Simulation summary

formula	space group	theory	result
Gd$_2$Ge$_2$O$_7$	P1, no. 1	r2SCAN	effective density of valence states at 300 K 3.8e+20 per cm³; distance to the next valence band of its spin 0.01 eV; distance to the valence top of the other spin 0.04 eV
Zr$_9$YO$_{20}$	P1, no. 1	r2SCAN	effective density of valence states at 300 K 7.3e+20 per cm³; distance to the next valence band of its spin 0.01 eV; distance to the valence top of the other spin 0.01 eV
MgMn2(PO4)2F2	P1	r²SCAN+U	effective density of valence states at 300 K 3.8e+20 per cm³; distance to the next valence band of its spin 0.41 eV; distance to the valence top of the other spin 0.68 eV
C$_{14}$H$_{20}$CoCuN$_4$O$_{12}$	P-1, no. 2	r²SCAN+rVV10	effective density of valence states at 300 K 9.6e+20 per cm³; distance to the next valence band of its spin 0.00 eV; distance to the valence top of the other spin 0.47 eV
NpScK$_2$Se$_4$	P2/m, no. 10	r²SCAN+rVV10	effective density of valence states at 300 K 3.6e+19 per cm³; distance to the next valence band of its spin 0.21 eV; distance to the valence top of the other spin 1.60 eV
Fe3O2F2	Pmma	r²SCAN+U	effective density of valence states at 300 K 5.1e+20 per cm³; distance to the next valence band of its spin 0.02 eV; distance to the valence top of the other spin 0.28 eV
UHg$_2$KCl$_6$	Fm-3m, no. 225	r²SCAN+U	effective density of valence states at 300 K 9.3e+20 per cm³; distance to the next valence band of its spin 0.00 eV; distance to the valence top of the other spin 0.01 eV
C$_{24}$H$_{24}$MnN$_2$O$_8$	P-1, no. 2	r²SCAN+rVV10	effective density of valence states at 300 K 6.2e+20 per cm³; distance to the next valence band of its spin 0.23 eV; distance to the valence top of the other spin 1.77 eV
K2AgPbF8	P-1	r2SCAN	effective density of valence states at 300 K 6.2e+20 per cm³; distance to the next valence band of its spin 0.83 eV; distance to the valence top of the other spin 0.74 eV
NpAlAcO$_6$	P312, no. 149	r2SCAN	effective density of valence states at 300 K 1.1e+21 per cm³; distance to the next valence band of its spin 0.67 eV; distance to the valence top of the other spin 0.50 eV
VPaRbO$_5$	C2/c, no. 15	r2SCAN	effective density of valence states at 300 K 4.3e+20 per cm³; distance to the next valence band of its spin 0.00 eV; distance to the valence top of the other spin 2.91 eV
BiAmO2Cl2	P4mm	r2SCAN	effective density of valence states at 300 K 1.6e+21 per cm³; distance to the next valence band of its spin 0.00 eV; distance to the valence top of the other spin 1.35 eV
EuNa$_3$F$_7$	Cm, no. 8	r2SCAN	effective density of valence states at 300 K 4.4e+20 per cm³; distance to the next valence band of its spin 0.00 eV; distance to the valence top of the other spin 0.15 eV
RuMnBa$_2$O$_6$	C2/m, no. 12	r²SCAN+U	effective density of valence states at 300 K 7.2e+19 per cm³; distance to the next valence band of its spin 0.61 eV; distance to the valence top of the other spin 0.60 eV
V$_3$MgO$_6$	P1, no. 1	r²SCAN+U	effective density of valence states at 300 K 3.3e+20 per cm³; distance to the next valence band of its spin 0.20 eV; distance to the valence top of the other spin 2.47 eV
CoNaIO$_6$	P312, no. 149	r2SCAN	effective density of valence states at 300 K 9.4e+20 per cm³; distance to the next valence band of its spin 0.01 eV; distance to the valence top of the other spin 0.26 eV
nissonite (Cu$_2$Mg$_2$(PO$_4$)$_2$(OH)$_2$·5H$_2$O)	-	r²SCAN+rVV10	effective density of valence states at 300 K 1.1e+21 per cm³; distance to the next valence band of its spin 0.00 eV
Cs$_2$KCmCl$_6$	Fm-3m, no. 225	r²SCAN+rVV10	effective density of valence states at 300 K 3.2e+20 per cm³; distance to the next valence band of its spin 0.00 eV; distance to the valence top of the other spin 0.66 eV
UMnPb$_2$O$_6$	C2/m, no. 12	r²SCAN+U	effective density of valence states at 300 K 9.8e+19 per cm³; distance to the next valence band of its spin 0.39 eV; distance to the valence top of the other spin 0.94 eV
Li4CoGeO6	C2	r²SCAN+U	effective density of valence states at 300 K 1.3e+20 per cm³; distance to the next valence band of its spin 0.25 eV; distance to the valence top of the other spin 0.14 eV
Mo$_{16}$YO$_{44}$	P1, no. 1	r²SCAN+U	effective density of valence states at 300 K 1.7e+20 per cm³; distance to the next valence band of its spin 0.03 eV; distance to the valence top of the other spin 0.09 eV
tetragonal CaPaMo2O8	I-4	r²SCAN+U	effective density of valence states at 300 K 6.6e+19 per cm³; distance to the next valence band of its spin 0.14 eV; distance to the valence top of the other spin 2.05 eV
MnBa$_2$RbCl$_8$	P-1, no. 2	r²SCAN+U+rVV10	effective density of valence states at 300 K 2.5e+20 per cm³; distance to the next valence band of its spin 0.18 eV; distance to the valence top of the other spin 0.03 eV
UAg$_2$Br$_6$	R-3, no. 148	r²SCAN+U	effective density of valence states at 300 K 3.5e+20 per cm³; distance to the next valence band of its spin 0.18 eV; distance to the valence top of the other spin 0.28 eV